Computed values

Q: What does transition-state theory on optB88-vdW//r²SCAN+rVV10 give for tetrakis(dimethylamido)hafnium adsorbed on a full inhibitor layer of octylphosphonic acid (bound by OctPO3H2 → PC8H18O3* + ½ H2; 5.4 per nm²) on W(110) (clean surface) (surface cell area 1.48 nm²) (remark: not checked against measurements; with estimated vibrations)?
A: The log10 k_des (k_des in s⁻¹) for desorption of the intact molecule at 150 °C is 10.5 and the log10 k_des (k_des in s⁻¹) for desorption of the intact molecule at 250 °C is 12.2.

Task: estimate the transition-state theory on HSE06-D3(BJ)//r²SCAN+rVV10 result for Mo(CO)6 adsorbed on chlorinated (-111) face of monoclinic-phase HfO2 with 2.3 singly coordinated and 6.9 bridging Cl ligands per nm² (surface cell area 1.31 nm²) (remark: not checked against measurements; includes the strain of a crowded layer).
Answer: log10 k_des (k_des in s⁻¹) for desorption of the intact molecule at 150 °C 10.7, log10 k_des (k_des in s⁻¹) for desorption of the intact molecule at 250 °C 11.9, log10 k_des (k_des in s⁻¹) for desorption of the intact molecule at 350 °C 12.6 and log10 k_des (k_des in s⁻¹) for desorption of the intact molecule at 450 °C 13.2

Q: What does transition-state theory on optB88-vdW//r²SCAN+rVV10 give for HfCl4 adsorbed on a full inhibitor layer of butanethiol (bound by BuSH → C4H9S* + ½ H2; 5.9 per nm²), less one molecule per cell, on Cu(100) (clean surface) (surface cell area 1.01 nm²) (remark: not checked against measurements; the adsorbed precursor has a lower state, perhaps behind a barrier; the reference layer relaxed to a lower form; with estimated vibrations)?
A: The log10 k_des (k_des in s⁻¹) for desorption of the intact molecule at 150 °C is 10.8, the log10 k_des (k_des in s⁻¹) for desorption of the intact molecule at 250 °C is 11.9 and the log10 k_des (k_des in s⁻¹) for desorption of the intact molecule at 350 °C is 12.6.

Q: What does transition-state theory on rev-vdW-DF2//r²SCAN+rVV10 give for (cyclopentadienyl)tris(dimethylamido)hafnium adsorbed on a full inhibitor layer of octylphosphonic acid (bound by OctPO3H2 + OH* → PC8H18O3* + H2O; 4.1 per nm²) on amorphous SiO2 with 4.1 OH per 100 Å² of surface (surface cell area 1.45 nm²) (remark: not checked against measurements; one patch of a glass that a learned potential made; the slab has a lower form; with estimated vibrations)?
A: The log10 k_des (k_des in s⁻¹) for desorption of the intact molecule at 150 °C is 12.9.

Task: estimate the transition-state theory on optB88-vdW//r²SCAN+rVV10 result for tricarbonyl(cycloheptatriene)molybdenum adsorbed on a full inhibitor layer of aniline (bound by aniline → C6H6N* + ½ H2; 4.5 per nm²) on clean TiN (100) facet (surface cell area 1.78 nm²) (remark: not checked against measurements; with estimated vibrations).
Answer: log10 k_des (k_des in s⁻¹) for desorption of the intact molecule at 150 °C 11.7 and log10 k_des (k_des in s⁻¹) for desorption of the intact molecule at 250 °C 12.9